Compound	Space group	Case	Functional	net spin magnetic moment per cell [μ_B]	Largest on-site spin moment [μ_B]
potassium hexafluoroiridate(IV) (K₂IrF₆)	P-3m1	neutral antisite iridium on the potassium sublattice (Ir_K), 27-atom host supercell	r2SCAN+D3(BJ)-ATM	1	0.195